First-principles data

[RPBE at r2SCAN's lattice] c-silicon, lithium interstitial next to a tin substitutional (Li_i–Sn_Si), defect charge +1, point group C2v: mean distance from Li to 4 Si neighbours (for the defect's Li, 64-site cell, one k-point) = 2.461 Å